rev-vdW-DF2 gives atomic Cl on W(110) a minimum adsorbate–surface Cl–W distance of 2.49 angstrom.